Computed values

OH-terminated amorphous Al2O3 (7.2 OH nm⁻²), surface Al atom (bonded to 5 O, and to O of the adsorbate; 3.4 Å below the adsorbate-free surface's top heavy atom) beside intact adsorbed H2O, θ = 0.90 nm⁻² | r²SCAN+rVV10 (remark: one small patch, and a learned potential made the glass; the surface is metastable, as it has a lower form) | shortest Al–O bond length: 1.78 Å | maximum bond distance r_max(Al–O): 1.96 Å | Al–O bond length to the adsorbate: 2.18 Å